Crystal & Symmetry & System & Theory & Remark & Result \\
\hline
monoclinic HfO2 & P21/c & N on O's site next to interstitial Li, in its lowest form at each charge & hybrid DFT (HSE06) & not checked against measurements & change in defect formation energy at -1.5% volumetric strain under hydrostatic deformation, charge state 0 83 meV; change in defect formation energy at +1.5% volumetric strain under hydrostatic deformation, charge state 0 -77 meV; E_form(ε_biax = -2%) − E_form(ε_biax = 0), (001) plane, q = 0 164 meV; E_form(ε_biax = +2%) − E_form(ε_biax = 0), (001) plane, q = 0 -144 meV; ΔE_f (q = 0) at -1% strain under uniaxial stress along [100] 54 meV; ΔE_f (q = 0) at +1% strain under uniaxial stress along [100] -52 meV \\
aluminum nitride & - & (N_{i}–H_{i}) defect complex, ground-state structure at each charge state q & hybrid DFT (HSE06) & not checked against measurements & ΔE_form at ε_vol = -1.5% (hydrostatic), q = +1, E_F at VBM 260 meV; ΔE_form at ε_vol = +1.5% (hydrostatic), q = +1, E_F at VBM -252 meV; strain-induced shift in formation energy under -2% in-plane biaxial strain on (001), q = +1, E_F = E_VBM 340 meV; strain-induced shift in formation energy under +2% in-plane biaxial strain on (001), q = +1, E_F = E_VBM -349 meV; change in defect formation energy at -1% strain under uniaxial stress along [100] for charge state +1, most favorable orientation, Fermi level at the VBM 0 meV; change in defect formation energy at +1% strain under uniaxial stress along [100] for charge state +1, most favorable orientation, Fermi level at the VBM -97 meV \\
hafnium silicate & I4_1/amd, no. 141 & (V_{O}–B_{Si}) defect complex, ground-state structure at each charge state q & hybrid DFT (HSE06) & not checked against measurements & ΔE_form at ε_vol = -1.5% (hydrostatic), q = +1, E_F at VBM -108 meV; ΔE_form at ε_vol = +1.5% (hydrostatic), q = +1, E_F at VBM 92 meV; strain-induced shift in formation energy under -2% in-plane biaxial strain on (001), q = +1, E_F = E_VBM -130 meV; change in defect formation energy at -1% strain under uniaxial stress along [100] for charge state +1, most favorable orientation, Fermi level at the VBM -76 meV; change in defect formation energy at +1% strain under uniaxial stress along [100] for charge state +1, most favorable orientation, Fermi level at the VBM -50 meV \\
silicon & - & Ti_{i} defect, ground-state structure at each charge state q & hybrid DFT (HSE06) & - & ΔE_form at ε_vol = -1.5% (hydrostatic), q = +1, E_F at VBM 83 meV; ΔE_form at ε_vol = +1.5% (hydrostatic), q = +1, E_F at VBM -79 meV; strain-induced change in formation energy of the defect in charge state +1 with the Fermi level at the valence band maximum, most favourable orientation, (001) biaxial strain of -2% 239 meV; strain-induced change in formation energy of the defect in charge state +1 with the Fermi level at the valence band maximum, most favourable orientation, (001) biaxial strain of +2% 40 meV; change in defect formation energy at -1% strain under uniaxial stress along [110] for charge state +1, most favorable orientation, Fermi level at the VBM 105 meV; change in defect formation energy at +1% strain under uniaxial stress along [110] for charge state +1, most favorable orientation, Fermi level at the VBM 7 meV \\
IGZO & P2/m, no. 10 & (W_{In}–Li_{Zn}) defect complex, ordered cation arrangement, most stable geometry at each charge q & hybrid DFT (HSE06) & the supercell may bias an open shell's anisotropy; not checked against measurements & ΔE_form at ε_vol = -1.5% (hydrostatic), q = +1, E_F at VBM -45 meV; ΔE_form at ε_vol = +1.5% (hydrostatic), q = +1, E_F at VBM 30 meV; strain-induced shift in formation energy under -2% in-plane biaxial strain on (001), q = +1, E_F = E_VBM -246 meV; strain-induced shift in formation energy under +2% in-plane biaxial strain on (001), q = +1, E_F = E_VBM 268 meV; change in defect formation energy at -1% strain under uniaxial stress along [100], charge state +1, Fermi level at the VBM -26 meV; change in defect formation energy at +1% strain under uniaxial stress along [100], charge state +1, Fermi level at the VBM 27 meV \\
4H-silicon carbide & - & (N_{i}–P_{C}) defect complex, ground-state structure at each charge state q & hybrid DFT (HSE06) & the pair may not be bound; not checked against measurements & ΔE_form at ε_vol = -1.5% (hydrostatic), q = +2, E_F at VBM 397 meV; ΔE_form at ε_vol = +1.5% (hydrostatic), q = +2, E_F at VBM -387 meV; strain-induced shift in formation energy under -2% in-plane biaxial strain on (001), q = +2, E_F = E_VBM 1502 meV; strain-induced shift in formation energy under +2% in-plane biaxial strain on (001), q = +2, E_F = E_VBM -1149 meV; change in defect formation energy at -1% strain under uniaxial stress along [100] for charge state +2, most favorable orientation, Fermi level at the VBM 301 meV; change in defect formation energy at +1% strain under uniaxial stress along [100] for charge state +2, most favorable orientation, Fermi level at the VBM -254 meV \\
β-gallium oxide & C2/m, no. 12 & Ca_{Ga} defect, ground-state structure at each charge state q & hybrid DFT (HSE06) & not checked against measurements & ΔE_form at ε_vol = -1.5% (hydrostatic), q = -1, E_F at VBM 217 meV; ΔE_form at ε_vol = +1.5% (hydrostatic), q = -1, E_F at VBM -216 meV; strain-induced shift in formation energy under -2% in-plane biaxial strain on (001), q = -1, E_F = E_VBM 435 meV; strain-induced shift in formation energy under +2% in-plane biaxial strain on (001), q = -1, E_F = E_VBM -565 meV; change in defect formation energy at -1% strain under uniaxial stress along [100], charge state -1, Fermi level at the VBM 50 meV; change in defect formation energy at +1% strain under uniaxial stress along [100], charge state -1, Fermi level at the VBM -52 meV \\
corundum (alumina) & - & Au_{Al} defect, ground-state structure at each charge state q & hybrid DFT (HSE06) & the supercell may bias an open shell's anisotropy; not checked against measurements & ΔE_form at ε_vol = -1.5% (hydrostatic), q = -1, E_F at VBM 331 meV; ΔE_form at ε_vol = +1.5% (hydrostatic), q = -1, E_F at VBM -323 meV; strain-induced shift in formation energy under -2% in-plane biaxial strain on (001), q = -1, E_F = E_VBM 711 meV; strain-induced shift in formation energy under +2% in-plane biaxial strain on (001), q = -1, E_F = E_VBM -907 meV; change in defect formation energy at -1% strain under uniaxial stress along [100] for charge state -1, most favorable orientation, Fermi level at the VBM 89 meV; change in defect formation energy at +1% strain under uniaxial stress along [100] for charge state -1, most favorable orientation, Fermi level at the VBM -196 meV \\
magnesium oxide & - & Na_{Mg} defect, ground-state structure at each charge state q & hybrid DFT (HSE06) & not checked against measurements & ΔE_form at ε_vol = -1.5% (hydrostatic), q = -1, E_F at VBM 87 meV; ΔE_form at ε_vol = +1.5% (hydrostatic), q = -1, E_F at VBM -87 meV; strain-induced change in formation energy of the defect in charge state -1 with the Fermi level at the valence band maximum, most favourable orientation, (001) biaxial strain of -2% 111 meV; strain-induced change in formation energy of the defect in charge state -1 with the Fermi level at the valence band maximum, most favourable orientation, (001) biaxial strain of +2% -182 meV; change in defect formation energy at -1% strain under uniaxial stress along [110] for charge state -1, most favorable orientation, Fermi level at the VBM 5 meV; change in defect formation energy at +1% strain under uniaxial stress along [110] for charge state -1, most favorable orientation, Fermi level at the VBM -84 meV \\
rutile GeO2 & P42/mnm & vacancy of O next to a vacancy of O, in its lowest form at each charge & hybrid DFT (HSE06) & not checked against measurements & change in defect formation energy at -1.5% volumetric strain under hydrostatic deformation, charge state 0 44 meV; change in defect formation energy at +1.5% volumetric strain under hydrostatic deformation, charge state 0 -107 meV; E_form(ε_biax = -2%) − E_form(ε_biax = 0), (001) plane, q = 0 163 meV; ΔE_f (q = 0) at -1% strain under uniaxial stress along [100] 30 meV; ΔE_f (q = 0) at +1% strain under uniaxial stress along [100] -37 meV \\
α-quartz silica & - & (C_{O}–B_{Si}) defect complex, ground-state structure at each charge state q & hybrid DFT (HSE06) & the supercell may bias an open shell's anisotropy; not checked against measurements & ΔE_form at ε_vol = -1.5% (hydrostatic), q = -1, E_F at VBM -4 meV; ΔE_form at ε_vol = +1.5% (hydrostatic), q = -1, E_F at VBM 0 meV; strain-induced shift in formation energy under -2% in-plane biaxial strain on (001), q = -1, E_F = E_VBM 6 meV; strain-induced shift in formation energy under +2% in-plane biaxial strain on (001), q = -1, E_F = E_VBM -31 meV; change in defect formation energy at -1% strain under uniaxial stress along [100] for charge state -1, most favorable orientation, Fermi level at the VBM -17 meV; change in defect formation energy at +1% strain under uniaxial stress along [100] for charge state -1, most favorable orientation, Fermi level at the VBM -34 meV \\
rutile SnO2 & P42/mnm & Mg on Sn's site, in its lowest form at each charge & hybrid DFT (HSE06) & not checked against measurements & ΔE_form at ε_vol = -1.5% (hydrostatic), q = -2, E_F at VBM 36 meV; ΔE_form at ε_vol = +1.5% (hydrostatic), q = -2, E_F at VBM -46 meV; strain-induced shift in formation energy under -2% in-plane biaxial strain on (001), q = -2, E_F = E_VBM 95 meV; strain-induced shift in formation energy under +2% in-plane biaxial strain on (001), q = -2, E_F = E_VBM -118 meV; change in defect formation energy at -1% strain under uniaxial stress along [100], charge state -2, Fermi level at the VBM 16 meV; change in defect formation energy at +1% strain under uniaxial stress along [100], charge state -2, Fermi level at the VBM -8 meV \\
carbon & Fd-3m, no. 227 & Se_{C} defect, ground-state structure at each charge state q & hybrid DFT (HSE06) & - & change in defect formation energy at -1.5% volumetric strain under hydrostatic deformation, charge state 0 572 meV; change in defect formation energy at +1.5% volumetric strain under hydrostatic deformation, charge state 0 -559 meV; ΔE_f at -2% biaxial strain in the (001) plane, lowest-energy defect orientation, q = 0 1208 meV; ΔE_f at +2% biaxial strain in the (001) plane, lowest-energy defect orientation, q = 0 -1791 meV; strain-induced shift in formation energy for the lowest-energy defect orientation, uniaxial stress along [110], -1% strain, q = 0 208 meV \\
beta-silicon nitride & P6_3/m, no. 176 & Ta_{i} defect, ground-state structure at each charge state q & hybrid DFT (HSE06) & the supercell may bias an open shell's anisotropy; not checked against measurements & change in defect formation energy at -1.5% volumetric strain under hydrostatic deformation, charge state 0 94 meV; change in defect formation energy at +1.5% volumetric strain under hydrostatic deformation, charge state 0 -90 meV; E_form(ε_biax = -2%) − E_form(ε_biax = 0), (001) plane, q = 0 -115 meV; E_form(ε_biax = +2%) − E_form(ε_biax = 0), (001) plane, q = 0 147 meV; strain-induced shift in formation energy for the lowest-energy defect orientation, uniaxial stress along [100], -1% strain, q = 0 -17 meV; strain-induced shift in formation energy for the lowest-energy defect orientation, uniaxial stress along [100], +1% strain, q = 0 21 meV \\
cubic Y2O3 & Ia-3 & vacancy of Y, in its lowest form at each charge & hybrid DFT (HSE06) & the supercell may bias an open shell's anisotropy; not checked against measurements & change in defect formation energy at -1.5% volumetric strain under hydrostatic deformation, charge state 0 62 meV; change in defect formation energy at +1.5% volumetric strain under hydrostatic deformation, charge state 0 -80 meV; ΔE_f at -2% biaxial strain in the (001) plane, lowest-energy defect orientation, q = 0 -74 meV; ΔE_f at +2% biaxial strain in the (001) plane, lowest-energy defect orientation, q = 0 -265 meV; strain-induced shift in formation energy for the lowest-energy defect orientation, uniaxial stress along [110], -1% strain, q = 0 -87 meV; strain-induced shift in formation energy for the lowest-energy defect orientation, uniaxial stress along [110], +1% strain, q = 0 -78 meV \\
cubic indium oxide & - & Ni_{In} defect, ground-state structure at each charge state q & hybrid DFT (HSE06) & the supercell may bias an open shell's anisotropy; not checked against measurements & change in defect formation energy at -1.5% volumetric strain under hydrostatic deformation, charge state 0 -160 meV; change in defect formation energy at +1.5% volumetric strain under hydrostatic deformation, charge state 0 149 meV; ΔE_f at -2% biaxial strain in the (001) plane, lowest-energy defect orientation, q = 0 -257 meV; ΔE_f at +2% biaxial strain in the (001) plane, lowest-energy defect orientation, q = 0 129 meV; strain-induced shift in formation energy for the lowest-energy defect orientation, uniaxial stress along [110], -1% strain, q = 0 -79 meV; strain-induced shift in formation energy for the lowest-energy defect orientation, uniaxial stress along [110], +1% strain, q = 0 1 meV \\
hexagonal lanthanum oxide & - & (H_{i}–H_{i}) defect complex, ground-state structure at each charge state q & hybrid DFT (HSE06) & not checked against measurements & change in defect formation energy at -1.5% volumetric strain under hydrostatic deformation, charge state 0 28 meV; change in defect formation energy at +1.5% volumetric strain under hydrostatic deformation, charge state 0 -28 meV; E_form(ε_biax = -2%) − E_form(ε_biax = 0), (001) plane, q = 0 103 meV; E_form(ε_biax = +2%) − E_form(ε_biax = 0), (001) plane, q = 0 -96 meV; strain-induced shift in formation energy for the lowest-energy defect orientation, uniaxial stress along [100], -1% strain, q = 0 3 meV; strain-induced shift in formation energy for the lowest-energy defect orientation, uniaxial stress along [100], +1% strain, q = 0 -20 meV \\
gallium nitride & - & Cu_{Ga} defect, ground-state structure at each charge state q & hybrid DFT (HSE06) & a doubtful electronic state; not checked against measurements & change in defect formation energy at -1.5% volumetric strain under hydrostatic deformation, charge state 0 4 meV; change in defect formation energy at +1.5% volumetric strain under hydrostatic deformation, charge state 0 -6 meV; E_form(ε_biax = -2%) − E_form(ε_biax = 0), (001) plane, q = 0 -138 meV; E_form(ε_biax = +2%) − E_form(ε_biax = 0), (001) plane, q = 0 -77 meV; strain-induced shift in formation energy for the lowest-energy defect orientation, uniaxial stress along [100], -1% strain, q = 0 -25 meV; strain-induced shift in formation energy for the lowest-energy defect orientation, uniaxial stress along [100], +1% strain, q = 0 -50 meV \\
zinc oxide & - & Hf_{Zn} defect, ground-state structure at each charge state q & hybrid DFT (HSE06) & not checked against measurements & ΔE_form at ε_vol = -1.5% (hydrostatic), q = +2, E_F at VBM 164 meV; ΔE_form at ε_vol = +1.5% (hydrostatic), q = +2, E_F at VBM -163 meV; strain-induced shift in formation energy under -2% in-plane biaxial strain on (001), q = +2, E_F = E_VBM 351 meV; change in defect formation energy at -1% strain under uniaxial stress along [100], charge state +2, Fermi level at the VBM 86 meV; change in defect formation energy at +1% strain under uniaxial stress along [100], charge state +2, Fermi level at the VBM -23 meV \\
CsCl-type ruthenium aluminide & - & Cr_{Al} defect & DFT-PBEsol & not checked against measurements & hydrostatic strain-induced shift in formation energy at ΔV/V = -1.5% -33 meV; hydrostatic strain-induced shift in formation energy at ΔV/V = +1.5% 34 meV; change in defect formation energy at -2% biaxial strain in the (001) plane -45 meV; change in defect formation energy at +2% biaxial strain in the (001) plane 54 meV; change in defect formation energy at -1% strain under uniaxial stress along [100] -8 meV; change in defect formation energy at +1% strain under uniaxial stress along [100] 8 meV \\
zinc-blende SiGe & - & (O_{i}–F_{i}) defect complex, chemically ordered alloy, most stable configuration at every charge state & hybrid DFT (HSE06) & not checked against measurements & ΔE_form at ε_vol = -1.5% (hydrostatic), q = +1, E_F at VBM 188 meV; ΔE_form at ε_vol = +1.5% (hydrostatic), q = +1, E_F at VBM -185 meV; strain-induced change in formation energy of the defect in charge state +1 with the Fermi level at the valence band maximum, most favourable orientation, (001) biaxial strain of -2% 386 meV; strain-induced change in formation energy of the defect in charge state +1 with the Fermi level at the valence band maximum, most favourable orientation, (001) biaxial strain of +2% -169 meV; change in defect formation energy at -1% strain under uniaxial stress along [110] for charge state +1, most favorable orientation, Fermi level at the VBM 91 meV; change in defect formation energy at +1% strain under uniaxial stress along [110] for charge state +1, most favorable orientation, Fermi level at the VBM -80 meV \\
germanium & - & Fe_{i} defect, ground-state structure at each charge state q & hybrid DFT (HSE06) & - & ΔE_form at ε_vol = -1.5% (hydrostatic), q = +1, E_F at VBM 65 meV; ΔE_form at ε_vol = +1.5% (hydrostatic), q = +1, E_F at VBM -62 meV; strain-induced change in formation energy of the defect in charge state +1 with the Fermi level at the valence band maximum, most favourable orientation, (001) biaxial strain of -2% 212 meV; strain-induced change in formation energy of the defect in charge state +1 with the Fermi level at the valence band maximum, most favourable orientation, (001) biaxial strain of +2% 64 meV; change in defect formation energy at -1% strain under uniaxial stress along [110] for charge state +1, most favorable orientation, Fermi level at the VBM 91 meV; change in defect formation energy at +1% strain under uniaxial stress along [110] for charge state +1, most favorable orientation, Fermi level at the VBM 12 meV \\
HZO & Pc, no. 7 & Al_{Zr} defect, chemically ordered alloy, most stable configuration at every charge state & hybrid DFT (HSE06) & not checked against measurements & ΔE_form at ε_vol = -1.5% (hydrostatic), q = -1, E_F at VBM -53 meV; ΔE_form at ε_vol = +1.5% (hydrostatic), q = -1, E_F at VBM 37 meV; strain-induced shift in formation energy under +2% in-plane biaxial strain on (001), q = -1, E_F = E_VBM -6 meV; change in defect formation energy at -1% strain under uniaxial stress along [100], charge state -1, Fermi level at the VBM -6 meV; change in defect formation energy at +1% strain under uniaxial stress along [100], charge state -1, Fermi level at the VBM -13 meV \\
C54 titanium disilicide & - & Ga_{Si} defect & DFT-PBEsol & not checked against measurements & hydrostatic strain-induced shift in formation energy at ΔV/V = -1.5% 48 meV; hydrostatic strain-induced shift in formation energy at ΔV/V = +1.5% -47 meV; change in defect formation energy at -2% biaxial strain in the (001) plane 99 meV; change in defect formation energy at +2% biaxial strain in the (001) plane -90 meV; change in defect formation energy at -1% strain under uniaxial stress along [100] 22 meV; change in defect formation energy at +1% strain under uniaxial stress along [100] -22 meV \\